Task: estimate the r2SCAN meta-GGA result for AlAu₂Y₂ in P4/mbm, No. 127.
Answer: resistivity times mean free path along worst axis 21.3 ×10⁻¹⁶ Ω m²